Within r2SCAN, the (3-1-21) Fe₈Mn surface (R-3) is found to have a surface energy σ of 2.44 J/m². The (001) surface of CuHgAuSiS4 (I-4) was studied in r2SCAN (remark: perhaps lowered by a distortion), where its surface energy σ equals 0.86 J/m². Within PBEsol, the (11-22) In₃MgSc₅ surface (P6₃/mcm) is found to have a surface energy σ of 1.34 J/m². Within r2SCAN, the (10-10) Zn₇SrO₈ surface (P3m1) is found to have a surface energy σ of 0.73 J/m².